Computed values

1. SrLaFeMoO6 (P-42c, tetragonal): r²SCAN+U largest atomic moment 3.95 μB, magnetisation 0.00 T, lead of parallel spins over the best other order -136 meV per magnetic atom
2. Co2FeOsO6 (R3, rhombohedral): r²SCAN+U density 7.35 g/cm³, energy above competing phases 17 meV/atom
3. LiBaLaIrO6(311) slab (F-43m, cubic): r²SCAN (remark: perhaps lowered by a distortion) surface energy 1.0 J/m2
4. Cu3GaO3 (P1, triclinic): r²SCAN volume 11 Å³/atom
5. Zr2Nb3Fe7 (P-3m1, trigonal): GGA-PBEsol density 8.45 g/cm³, energy above competing phases 49 meV/atom, states at Fermi level 0.99 per eV per atom
6. NaOsO3 (R-3, rhombohedral): HSE formation energy -1.3 eV/atom
7. PtSb2S4 (P4/ncc, tetragonal): HSE06+D3 formation energy -0.3 eV/atom
8. BiTiO3 (P-1, triclinic): r²SCAN+U+rVV10 net magnetic moment 0.0 μB/atom